First-principles data

| crystal | space group | case | method | result |
|---|---|---|---|---|
| dicalcium stannate | Pbam, #55 | Ag replacing Ca (AgCa) | the study of a defect (r²SCAN, against HSE06's band edges) | defect formation energy at mid-gap under the most favorable growth conditions 1.26 eV |
| Hg2Cd2ZnSe5 | I-4m2, #119 | - | r²SCAN | formation enthalpy -0.56 eV per atom |
| MgGeP2 | I-42d | (110) surface | r²SCAN+rVV10 | specific surface energy 0.94 J m⁻² |
| Cu2CdGeTe2S2 | Fmm2, #42 | carriers: holes | HSE06 with spin-orbit coupling where it matters, at 300 K | density of states effective mass of holes calculated with the HSE06 hybrid functional 0.51 m₀ |
| Tl6PbI8 | Fm-3m, #225 | - | r²SCAN+rVV10 | crystallographic density D_x 6.10 g/cm3; decomposition energy ΔE_d (compound minus competing phases) 32 meV/atom; cohesive energy 2.60 eV per atom |
| SrMg8Ag4 | I4/mmm | - | r²SCAN | magnetic moment 0.00 μB/atom |
| Ta2V3Ru | R-3m, #166 | - | r²SCAN+rVV10 | elongation of the crystal's equilibrium form 1.04; flatness of the Wulff polyhedron 1; weighted surface energy γ̄ (Wulff shape) 3.52 J m⁻²; formation energy of a 5-nanometer particle 0.087 eV per atom; sphericity of the Wulff shape 0.98 |
| Ag2CdGeTe2Se2(201) surface | C2, #5 | - | r²SCAN | specific surface energy 0.32 J m⁻² |
| Sc2Ti2N3 | C2/m, #12 | - | r²SCAN | mean atomic volume 12.0 A^3/atom |
| Zr3TiN4 | R-3m | interstitial Be | r²SCAN | Be–host binding energy for a single guest atom -2.94 eV; ΔV_rel(Be_i) 8.7 Å³; change in the cell's net magnetic moment due to a single beryllium interstitial 0.00 μ_B |
| MnSc2O4 | Fd-3m | ion: Cu, by: interstitial, directions: 1 | HSE06 (on a learned potential's structures, which DFT didn't relax again where its forces were small, with any size correction from that potential's own relaxations, and in HSE06's lattice) | lowest barrier to long-range interstitial Cu migration with the HSE06 hybrid functional 0.435 eV |
| CuGa2Te4 | I-42m, #121 | - | r²SCAN | computed energy gap 0.00 eV |